Calculated properties

Ru₉ScY₂ (space group No. 166) | SevenNet-0 (machine-learned potential) | elastic constant C44 18.50 GPa | polycrystalline Poisson's ratio ν (Hill average) 0.435 | longitudinal acoustic velocity (polycrystalline average) 5.149 km/s | transverse wave speed cT in a polycrystalline solid 1.742 km/s | Debye temperature from elastic wave velocities 229.3 K
CoIrSi (space group No. 129) | MACE-MPA-0 (machine-learned potential) | elastic constant C44 77.98 GPa | polycrystalline Poisson's ratio ν (Hill average) 0.344 | longitudinal acoustic velocity (polycrystalline average) 5.231 km/s | transverse wave speed cT in a polycrystalline solid 2.552 km/s | Debye temperature from elastic wave velocities 370.3 K
MgCePO (space group No. 166) | MACE-MPA-0 (machine-learned potential) | elastic constant C44 56.81 GPa | polycrystalline Poisson's ratio ν (Hill average) 0.256 | longitudinal acoustic velocity (polycrystalline average) 5.538 km/s | transverse wave speed cT in a polycrystalline solid 3.173 km/s | Debye temperature from elastic wave velocities 393.5 K
SnGeTe₂ (space group No. 123) | rVV10 | elastic constant C44 19.19 GPa | polycrystalline Poisson's ratio ν (Hill average) 0.213 | longitudinal acoustic velocity (polycrystalline average) 3.773 km/s | transverse wave speed cT in a polycrystalline solid 2.278 km/s | Debye temperature from elastic wave velocities 237.7 K
Co₃Mn₂Si (space group No. 164) | MACE-MPA-0 (machine-learned potential) | elastic constant C44 93.09 GPa | polycrystalline Poisson's ratio ν (Hill average) 0.258 | longitudinal acoustic velocity (polycrystalline average) 6.507 km/s | transverse wave speed cT in a polycrystalline solid 3.714 km/s | Debye temperature from elastic wave velocities 547.5 K
Hg₄CdSe₂Te₃ (space group No. 119) | DFT (r2SCAN) | elastic constant C44 18.00 GPa | polycrystalline Poisson's ratio ν (Hill average) 0.363 | longitudinal acoustic velocity (polycrystalline average) 2.890 km/s | transverse wave speed cT in a polycrystalline solid 1.339 km/s | Debye temperature from elastic wave velocities 139.8 K
NiLuLiSi (space group No. 216) | DFT (LDA) | elastic constant C44 71.62 GPa | polycrystalline Poisson's ratio ν (Hill average) 0.265 | longitudinal acoustic velocity (polycrystalline average) 5.087 km/s | transverse wave speed cT in a polycrystalline solid 2.874 km/s | Debye temperature from elastic wave velocities 399.9 K
Mo6Pt7 (space group R-3m) | EAM (force field) (remark: doubtful: the cell is unstable against strain in DFT) | elastic constant C44 70.64 GPa | polycrystalline Poisson's ratio ν (Hill average) 0.348 | longitudinal acoustic velocity (polycrystalline average) 4.665 km/s | transverse wave speed cT in a polycrystalline solid 2.251 km/s | Debye temperature from elastic wave velocities 300.1 K
MgCaSb₂ (space group No. 139) | DFT-PBEsol | elastic constant C44 25.40 GPa | polycrystalline Poisson's ratio ν (Hill average) 0.209 | longitudinal acoustic velocity (polycrystalline average) 4.064 km/s | transverse wave speed cT in a polycrystalline solid 2.464 km/s | Debye temperature from elastic wave velocities 271.3 K
LuVN2 (space group P63/mmc), on the lattice of LuNbN2 | DFT (r2SCAN) | elastic constant C44 100.9 GPa | polycrystalline Poisson's ratio ν (Hill average) 0.196 | longitudinal acoustic velocity (polycrystalline average) 5.954 km/s | transverse wave speed cT in a polycrystalline solid 3.662 km/s | Debye temperature from elastic wave velocities 529.9 K
MgTaRh2 (space group P4/mmm) | SevenNet-0 (machine-learned potential) (remark: doubtful: it relaxed to a cell whose proportions differ from the given one's by over 8%) | elastic constant C44 22.49 GPa | polycrystalline Poisson's ratio ν (Hill average) 0.399 | longitudinal acoustic velocity (polycrystalline average) 3.725 km/s | transverse wave speed cT in a polycrystalline solid 1.527 km/s | Debye temperature from elastic wave velocities 203.2 K
InAl5As3Bi3 (space group P3m1) | DFT (r2SCAN) | elastic constant C44 27.10 GPa | polycrystalline Poisson's ratio ν (Hill average) 0.264 | longitudinal acoustic velocity (polycrystalline average) 4.172 km/s | transverse wave speed cT in a polycrystalline solid 2.364 km/s | Debye temperature from elastic wave velocities 257.0 K
Cd₅NiTi₂ (space group No. 139) | MACE-MPA-0 (machine-learned potential) | elastic constant C44 46.91 GPa | polycrystalline Poisson's ratio ν (Hill average) 0.343 | longitudinal acoustic velocity (polycrystalline average) 3.881 km/s | transverse wave speed cT in a polycrystalline solid 1.898 km/s | Debye temperature from elastic wave velocities 240.2 K
B2 RuTi (space group No. 221) | DFT-PBEsol | elastic constant C44 93.35 GPa | polycrystalline Poisson's ratio ν (Hill average) 0.287 | longitudinal acoustic velocity (polycrystalline average) 6.682 km/s | transverse wave speed cT in a polycrystalline solid 3.655 km/s | Debye temperature from elastic wave velocities 501.9 K
AlMgYLa (space group No. 99) | PET-OMat-S (machine-learned potential) | elastic constant C44 41.87 GPa | polycrystalline Poisson's ratio ν (Hill average) 0.268 | longitudinal acoustic velocity (polycrystalline average) 4.131 km/s | transverse wave speed cT in a polycrystalline solid 2.325 km/s | Debye temperature from elastic wave velocities 255.8 K
Al₄Cu₃La₂Mg (space group No. 115) | DFT (r2SCAN) | elastic constant C44 52.36 GPa | polycrystalline Poisson's ratio ν (Hill average) 0.289 | longitudinal acoustic velocity (polycrystalline average) 5.079 km/s | transverse wave speed cT in a polycrystalline solid 2.767 km/s | Debye temperature from elastic wave velocities 339.2 K
In4GeSb2Se (space group I-42m) | PET-MAD-S 1.6 (machine-learned potential) | elastic constant C44 25.91 GPa | polycrystalline Poisson's ratio ν (Hill average) 0.317 | longitudinal acoustic velocity (polycrystalline average) 3.586 km/s | transverse wave speed cT in a polycrystalline solid 1.857 km/s | Debye temperature from elastic wave velocities 194.6 K
CaGeS2 (space group Fd-3m) | vdW-DF3-opt2 | elastic constant C44 28.82 GPa | polycrystalline Poisson's ratio ν (Hill average) 0.235 | longitudinal acoustic velocity (polycrystalline average) 5.917 km/s | transverse wave speed cT in a polycrystalline solid 3.483 km/s | Debye temperature from elastic wave velocities 413.1 K
Ir₄Fe₅ (space group No. 139) | PET-OMat-S (machine-learned potential) (remark: not the ground state) | elastic constant C44 129.4 GPa | polycrystalline Poisson's ratio ν (Hill average) 0.176 | longitudinal acoustic velocity (polycrystalline average) 4.100 km/s | transverse wave speed cT in a polycrystalline solid 2.570 km/s | Debye temperature from elastic wave velocities 358.1 K
Sn₂TiO₆ (space group No. 162), on the lattice of ZrSn2O6 | MACE-MPA-0 (machine-learned potential) | elastic constant C44 95.76 GPa | polycrystalline Poisson's ratio ν (Hill average) 0.236 | longitudinal acoustic velocity (polycrystalline average) 6.417 km/s | transverse wave speed cT in a polycrystalline solid 3.769 km/s | Debye temperature from elastic wave velocities 533.1 K
PbTa₈ (space group No. 139) | PET-OMat-S (machine-learned potential) (remark: doubtful: the cell is unstable against strain in DFT) | elastic constant C44 81.49 GPa | polycrystalline Poisson's ratio ν (Hill average) 0.357 | longitudinal acoustic velocity (polycrystalline average) 3.786 km/s | transverse wave speed cT in a polycrystalline solid 1.783 km/s | Debye temperature from elastic wave velocities 223.9 K
HfNbAg (space group I4mm), on the lattice of HfZrAg | MACE-MPA-0 (machine-learned potential) | elastic constant C44 41.19 GPa | polycrystalline Poisson's ratio ν (Hill average) 0.403 | longitudinal acoustic velocity (polycrystalline average) 3.093 km/s | transverse wave speed cT in a polycrystalline solid 1.249 km/s | Debye temperature from elastic wave velocities 152.5 K
Cu3SiTe4 (space group I-42m) | PET-OMat-S (machine-learned potential) | elastic constant C44 21.86 GPa | polycrystalline Poisson's ratio ν (Hill average) 0.367 | longitudinal acoustic velocity (polycrystalline average) 3.599 km/s | transverse wave speed cT in a polycrystalline solid 1.652 km/s | Debye temperature from elastic wave velocities 186.7 K
Sn₃Ni₃Cu₄Ag₂ (space group No. 156) | PET-OMat-S (machine-learned potential) | elastic constant C44 16.95 GPa | polycrystalline Poisson's ratio ν (Hill average) 0.415 | longitudinal acoustic velocity (polycrystalline average) 3.936 km/s | transverse wave speed cT in a polycrystalline solid 1.503 km/s | Debye temperature from elastic wave velocities 206.2 K